First-principles data

When InScZnO4 in R3m is calculated with TPSS (remark: doubtful), the direction-averaged hole mass m<sub>h</sub> (harmonic mean) is 1.857 m_0. We ran DFT-PBE on Au<sub>3</sub>Ag<sub>2</sub>Cu<sub>2</sub>Al<sub>2</sub> in P3m1 and found that its density of electronic states g(E) within roughly 0.2 eV on either side of the Fermi level is 0.280 states/eV per atom. When a sheet of Hf2SSe3 (+1.5% biaxial strain in its plane) is calculated with HSE06@PBE, the conduction band minimum below the vacuum level is 4.63 eV. We ran DFT-PBE on GaAlAs<sub>2</sub> in P3m1 (P3m1-type order, 17% pairs of dissimilar atoms) and found that its E<sub>f</sub> is -0.41 eV per atom. We ran GFN1-xTB (tight binding) on InAlPAs in R3m and found that its volume is 23.6 Å³ per atom. We ran DFT-r2SCAN on vacancy-ordered double perovskite Rb2SnCl6 in Fm-3m and found that its Voigt–Reuss–Hill shear modulus is 8.13 GPa, its polycrystalline Young's modulus (Hill) is 20.63 GPa, its elastic stiffness c11 is 22.57 GPa, its elastic stiffness c12 is 10.99 GPa and its elastic stiffness c44 is 10.21 GPa. When LiSbSe2 in Cm is calculated with DFT-PBEsol (remark: doubtful: the gap is so narrow that the bands may be crossed or inverted), the calculated band gap is 0.12 eV. We ran LAK on Pb<sub>5</sub>SSe<sub>2</sub>Te<sub>2</sub> in R3m (+2.4% biaxial strain parallel to (0001), zero out-of-plane strain) and found that its direction-averaged hole mass m<sub>h</sub> (harmonic mean) is 0.158 m_0. When europium-intercalated graphite (EuC<sub>6</sub>) is calculated with DFT-PBEsol (remark: doubtful), the density of electronic states g(E) within roughly 0.4 eV on either side of the Fermi level is 0.337 states/eV per atom. We ran Stillinger-Weber (force field) on HgZnSeTe in R3m and found that its bulk modulus is 56 GPa. We ran MACE-MPA-0 (machine-learned potential) on CdZnMn<sub>4</sub>O<sub>8</sub> in F222 (+3% biaxial strain parallel to (001)) (remark: doubtful) and found that its volume is 12.3 Å³ per atom. We ran DFT-PBE on InGaAl2As2Sb2 in C2 and found that its E<sub>f</sub> is -0.24 eV per atom. When Hf<sub>2</sub>Nb<sub>3</sub>N<sub>5</sub> in P-6m2 is calculated with PET-OMat-S (machine-learned potential), the volume is 11.4 Å³ per atom. We ran DFT-PBE on SnHf<sub>3</sub>O<sub>8</sub> in C2/m (lattice fixed to that of SnGe<sub>3</sub>O<sub>8</sub>) (remark: doubtful: the cells may differ in a second way, such as a distortion that only some of them made, so their differences needn't come from the stated change) and found that its direction-averaged hole mass m<sub>h</sub> (harmonic mean) is 1.605 m_0. We ran DFT-PBEsol on B2 ZrRu in Pm-3m and found that its mass per unit volume is 9.456 g/cm³, its mean NN distance is 2.799 Å, its cell parameter a is 3.232 Å and its average distance from the Zr site to its 8 nearest neighbors is 2.799 Å. Experiment gives it a = 3.25 Å (CsCl type). We ran DFT-PBE on Ba<sub>3</sub>SnTi<sub>2</sub>O<sub>9</sub> in P4/mmm (-1.6% uniaxial strain parallel to [001]) and found that its electron band mass is 0.67 m_0. When Hf2SnSiO8 in P-1 (+1% biaxial strain in the (010) plane, other dimensions held) is calculated with DFT-PBEsol, the average in-plane normal stress (+ tensile, − compressive) is 4.861 GPa. When Sr2HfSnO6 in P4/mmm (at 4.5 GPa) is calculated with DFT-PBE, the calculated lowest direct bandgap is 3.091 eV. We ran DFT-PBEsol on YRu<sub>2</sub>P<sub>2</sub> in I4/mmm and found that its volume is 15.2 Å³ per atom. When stannite-type Cu<sub>2</sub>FeSnSe<sub>4</sub> (+1.5% biaxial strain parallel to (001)) is calculated with DFT-PBEsol, the strain perpendicular to the (001) plane is -2.041 %. When rock-salt BaSe in Fm-3m is calculated with GW (G0W0 from PBE), the calculated band gap is 3.09 eV. In the lab, it shows a band gap of 3.7 eV. We ran PET-MAD-S 1.6 (machine-learned potential) on GaAl<sub>2</sub>PAs<sub>2</sub> in I-4m2 (remark: without LO-TO splitting) and found that its highest optical phonon frequency at Γ is 412 cm⁻¹. We ran PET-OMat-S (machine-learned potential) on PdCo in P-3m1 and found that its E<sub>f</sub> is 0.03 eV per atom. We ran DFT-HSE06 on a 2D sheet of FeS (remark: doubtful: this k-mesh is coarse for a metal) and found that its E<sub>vac</sub> − E<sub>F</sub> is 4.87 eV.